Cu₂Ni (space group No. 71) was studied in GGA-PBEsol, where its mean Fermi velocity equals 4.787 10⁵ m/s. A neutral Te vacancy (site 2 of 2) in a sheet of MoSeTe (36-atom cell) was studied in r²SCAN (remark: doubtful), where its ionization energy equals 5.1 eV. Ga₂Sc₂Mg (space group No. 127) was studied in GGA-PBEsol (remark: doubtful), where its density of states within about 0.2 eV of the Fermi level equals 0.689 states/eV per atom. The (100) surface of InGa4As5 (space group Imm2) (8.3 Å film) was studied in PBE+D3(BJ), where its electron affinity equals 3.9 eV. Within vdW-DF2, the (11-20) facet of ZnGeN₂ (space group No. 160) (film thickness 4.8 Å) is found to have an ionization energy of 5.9 eV. Within PET-MAD-S 1.6 (machine-learned potential), Mg₂GeSiN₄ (space group No. 7) is found to have a volume of 11 Å³/atom. A nitrogen-for-oxygen substitution (NO) in cubic perovskite TiSrO₃ (1 of 24 replaced) was studied in GGA-PBEsol (remark: doubtful), where its substitution energy equals 5.3 eV. Mo₃TiC₂N₂ (space group No. 164) was studied in LDA, where its energy of formation equals -0.8 eV/atom. The (110) facet of ZnBeSe₂ (space group No. 122) (film thickness 9.7 Å) was studied in GGA-PBE, where its mean distance to the nearest neighbour equals 2.269 Å, its distance between the film's outermost nuclei equals 8.293 Å and its shortest distance between two atoms equals 2.161 Å. Within r²SCAN, a neutral vacant bismuth site (VBi) in BiNb₆Sb (space group No. 200) (32-atom host supercell) is found to have a mean outward shift of the defect site's first shell of neighbours of -0.056 Å and a largest shift of a host atom of 0.060 Å. Neutral tungsten on the ruthenium site (WRu) (site 2 of 2) in Ru₆MoW (space group No. 187) (24-atom host supercell) was studied in GGA-PBE, where its mean outward shift of the defect site's first shell of neighbours equals 0.019 Å and its largest shift of a host atom equals 0.113 Å. Within GGA-PBE, the (100) facet of Al₂GaNAs₂ (space group No. 44) (film thickness 3.8 Å) is found to have a surface energy of 0.4 J/m2.